We ran r²SCAN molecular dynamics on one impact of a neutral 25 eV Ar atom on GaN(0001) with 0.75 ML Cl (three per four top-layer Ga atoms) (normal incidence, aimed at a point 0.1 Å from the middle of the widest gap between the top atoms, trajectory passing 0.89 Å from Ga 0.1 Å below the top and 0.96 Å from N 0.7 Å below the top, slab at 0 K) (remark: one trajectory, not a mean) and found that its greatest recoil energy of any of the slab's Cl atoms is 1.49 eV.